[r2SCAN+rVV10//rev-vdW-DF2] H2O* → OH* + H* on Rh(111) already carrying 11.9 × 10¹⁴ O adatoms/cm², simulation cell of 1.01 nm² in the surface plane (remark: the same calculation in rev-vdW-DF2 missed its lab check on clean surfaces' barriers; the slab's lower magnetic state isn't used): activation barrier from the adsorbed reactant = 1.58 eV, reverse activation barrier from the separately adsorbed products = 0.27 eV, energy of the transition state relative to the gas-phase reactant = 0.70 eV, energy of the transition state less that on the clean surface, both relative to the gas = 0.37 eV
[RPBE + defect scattering theory] iridium (Ir) (Fm-3m, No. 225), point defect In_Ir: residual resistivity in the dilute limit = 4.08 μΩ cm per at.%
[HSE06-D3(BJ)] β-Si3N4(0001) with 6.0 NH2 and 6.0 NH per nm², band of the Si-N stretch of NH2 bonded to Si (mixed with the motion of the slab's own bonds; one mode per cell) at the reacting site before the step N-H* + SiMe3Cl → N-SiMe2Cl* + CH4, 1.5 nm² cell (remark: not checked against measurements): infrared intensity (per cell, field normal to the surface) = 24 km/mol
[ωB97M-V//ωB97X-D3(BJ)] electron-impact cracking of SbOF3 gas to SbF3⁺ + O + 2e⁻ (remark: not checked against measurements): thermochemical threshold energy at 0 K = 13.77 eV
[DD-r2SCAN] hexagonal lanthanum(III) oxide, point defect Cr_La, ground-state configuration in each charge state (remark: the supercell may bias an open shell's anisotropy; not checked against measurements): slope of the formation energy with tensile biaxial strain in the (001) plane (charge +1, Fermi level at the valence band top) = 217 meV/%, slope of the formation energy with tensile strain under uniaxial stress along [100] (charge +1, Fermi level at the valence band top) = 42 meV/%
[r²SCAN] amorphous In-Zn-O with In:Zn = 1:2, In atom (bonded to 6 O; 2.71 Å from the defect) at an O vacancy holding two H (charge +2; as one H on metal and a hydroxyl; the missing O was bonded to 2 In and 2 Zn; nearest metals Zn at 1.9 Å, In at 2.0 Å, In at 2.3 Å, Zn at 3.0 Å and Zn at 3.5 Å) (remark: such values missed their lab check, which had only other elements; a learned potential made the glass): quadrupole coupling C_Q of ¹¹⁵In = 91 MHz, field-gradient asymmetry η = 0.51
[GGA-PBEsol] monoclinic P21/c HfO2, epitaxially strained to the (011) plane of the polar phase at +3% biaxial strain, in its own lowest-energy orientation (remark: not checked against measurements): energy relative to the polar Pca21 film = -23.6 meV per formula unit
[binary-encounter-Bethe (BEB) theory on Hartree-Fock orbitals with an ωB97M-V threshold] gaseous SnOF2, name: difluorooxotin: peak total electron-impact ionization cross section = 6.37 Å²
[GGA-PBEsol] rutile cell of 16 TiO2 formula units with substitution of 1 Y for Ti and 1 F for O, lowest-energy config. found, zero-stress cell, s.g. Cm, ideal-rutile axes a ≤ b, monodomain, const. strain, 0 K (remark: the same calculation in r2SCAN+rVV10 missed its lab check; the rutile cell can't hold a distortion that may lower it; a very soft mode makes the permittivity uncertain along one axis; functionals disagree on how polar it is; the cell is polar, so this may be a frozen ferroelectric's response; undoped rutile TiO2 comes out much too soft): lowest principal static permittivity = 183, middle principal static permittivity = 428, highest principal static permittivity = 1080
[DD-RSH-CAM] cubic cerium(IV) oxide, point defect Y_Ce (remark: r2SCAN misplaces the host's 4f levels; this method missed its lab check): transition level above valence band (+3/+2) = 0.86 eV, transition level below conduction band (+3/+2) = 4.27 eV, transition level above valence band (+2/+1) = 1.52 eV, transition level below conduction band (+2/+1) = 3.62 eV, transition level above valence band (+1/-1) = 1.57 eV, transition level below conduction band (+1/-1) = 3.57 eV
[rev-vdW-DF2] single Pt adatom on 1L-MoS2 (remark: the same calculation in r2SCAN+rVV10 missed its lab check on metal adatoms): adsorption energy from the free atom (negative if bound) = -3.079 eV
[rev-vdW-DF2] decomposition of surface-bound Si2 to 2 surface-bound silicon atoms on the Ru(0001) facet (remark: not checked against measurements; an adsorbate's atoms are at most weakly bonded to each other): reaction energy (each species adsorbed separately) = -0.16 eV
[rev-vdW-DF2] surface reaction NH3* + Br* → NH2* + HBr* on the Al-terminated Al3Ta(110) surface (remark: not checked against measurements): reaction energy (each species adsorbed separately) = 1.08 eV
[RPBE] asymmetric (-7 -1 2)/(-5 3 2) interface between MnP-type RhSi grains misoriented by 61° (remark: not checked against measurements; a lower structure may exist): grain boundary energy = 1.08 J/m²
[detailed balance with unit sticking on r2SCAN+rVV10//rev-vdW-DF2] SiBr(CH3)3 adsorbed on Mo(110) (remark: the same calculation in rev-vdW-DF2 missed its lab check on binding energies): log10 of the desorption rate constant in s⁻¹ (200 °C) = 6.6, log10 of the desorption rate constant in s⁻¹ (300 °C) = 8.2, log10 of the desorption rate constant in s⁻¹ (400 °C) = 9.2
[GGA-PBEsol] S diffusion along the Σ11 (113)[1-10] symmetric tilt grain boundary in fcc Cu (remark: the same calculation in r2SCAN missed its lab check): migration barrier of the pair of substitutional S and a vacancy on Cu sites (along [1-10]) = 0.73 eV, migration barrier of the pair of substitutional S and a vacancy on Cu sites (along [33-2]) = 0.96 eV, migration barrier of the S interstitial or interstitialcy (along [1-10]) = 1.22 eV, migration barrier of the S interstitial or interstitialcy (along [33-2]) = 1.55 eV